{"formula": "clean Rh(111) surface", "case": "W atom (bonded to O and 4 Cl, and to 2 Rh of the surface) of intact adsorbed WOCl4, 1.01 nm⁻² coverage", "xc": "r²SCAN+rVV10", "remark": "partly dissociated, with a bond stretched by over 18%; at best metastable, as a reacted form is lower", "bond distance R(W–O) [Å]": 1.74, "smallest bonded W–Cl distance [Å]": 2.32, "largest bond length d(W–Cl) [Å]": 2.89, "closest W–Rh contact distance to the surface [Å]": 2.45, "largest W(adsorbate)–Rh(surface) bond distance [Å]": 2.75, "height h above the top non-H atom of the adsorbate-free slab [Å]": 2.2}